formula, symmetry, case, functional, result
HfNbCN, P4/mmm, -, MACE-MPA-0 (machine-learned potential), lowest optical phonon at the zone centre (negative if imaginary) 134.4 cm⁻¹
FeNbO4 (iron(III) niobate), Cmmm, "collinear AFM, moments changing sign from one (001) plane to the next", LDA, largest spin moment on one atom 3.688 μB; energy relative to the ferromagnetic start -138.9 meV per Fe atom
In3AlAs4, P3m1, -, GGA-PBEsol, shear modulus (Hill average) 27.52 GPa; Young's modulus (Hill average) 71.15 GPa; elastic constant C11 98.00 GPa; elastic constant C12 43.40 GPa; elastic constant C13 29.80 GPa; elastic constant C33 112.5 GPa
BP (boron phosphide), Fmm2, -, PBE+D3(BJ), density of states within about 0.2 eV of the Fermi level 0.032 states/eV per atom; energy relative to the zinc blende structure 489.7 meV/atom